Simulation summary

Cs2TlMnF6 in #225
functional: DFT (PBEsol)
E_f: -2.45 eV/atom